First-principles data

At the DFT-r2SCAN level, WCo5Al4 (P4/mmm) shows an unscreened plasma frequency of 3.76 eV, a v_F,rms of 5.24 ×10⁵ m/s, a ρ·λ of 19.1 ×10⁻¹⁶ Ω m², a minimum plasma frequency of 2.65 eV, a ħω_p (max) of 4.21 eV and a resistivity scaling figure of merit ρλ for the best axis of 15.4 ×10⁻¹⁶ Ω m².